First-principles data

Formula  Space group  Case  Theory  Remark  net magnetic moment μ [μB per atom]
VO2(1 0 0)  P-1, no. 2  t_film = 13.8 Å  HSEsol  -  0.33
IrCo2  P-6m2  (11-20) surface, 5.2 Å film  HISS  not the ground state; doubtful: the run may have ended in a false, metastable or unconverged electronic or spin state  1.71
MgNi3F8  R-3m, no. 166  -  HSE06  -  0.50
CrAu8Ag2  P-1  (010) surface, 9.8 Å film  PBEsol  not the ground state  0.38
TiTaFeCo  F-43m, no. 216  -  vdW-DF2  -  0.45
MnRhCl6  C2, no. 5  nanosheet, 1 monolayer  LDA  -  0.50
BaMn2PAs  I4mm, no. 107  -  HSE06  -  1.42
Mn2CoIrNi5  Cm, no. 8  -  LAK  -  1.55
HfMn2Al4  I4/mmm, no. 139  -  r2SCAN  -  0.75
Ni5Pt4  I4/mmm, no. 139  -  r2SCAN  -  0.63
double perovskite La2CoMnO6(0 1 0)  P21/c, no. 14  t_film = 10.8 Å  HSE06  -  0.60
Fe13InGa2  Amm2, no. 38  -  r2SCAN  -  2.14